Computed values

cubic La3TlC in No. 221 by DFT (r2SCAN) -> bare plasma frequency ωpl 2.16 eV, rms band velocity at the Fermi level 3.07 ×10⁵ m/s, ρ0λ product 35.3 ×10⁻¹⁶ Ω m²
cubic Mo3PdPtN in No. 198 by DFT (r2SCAN) -> bare plasma frequency ωpl 1.36 eV, rms band velocity at the Fermi level 2.15 ×10⁵ m/s, ρ0λ product 63.2 ×10⁻¹⁶ Ω m²